Calculated properties

Crystal; Space group; System; Method; Result
Fe4ZnAl; Cmcm; -; r²SCAN with spin–orbit coupling; "magnetocrystalline anisotropy K 0.35 MJ/m³; magnetic anisotropy energy (MAE) 0.040 meV per magnetic atom; anisotropy field Ba 0.55 T"
PtCu₂Au; Cmmm; Mössbauer signal from 197Au nuclei; r²SCAN; "gold quadrupole splitting Δ 1.35 mm/s; zz component of the Au electric-field-gradient tensor in its principal axis system 11.0 ×10²¹ V/m²; EFG asymmetry parameter η at the Au site 0.98"
V12MnSi3; Pmmm; -; r²SCAN; net magnetization 0.06 μ_B/atom
Mg₈CuAu₂; Immm; -; r²SCAN; "Au NQCC (absolute value) 37.3 MHz; highest Au NQR frequency 18.7 MHz"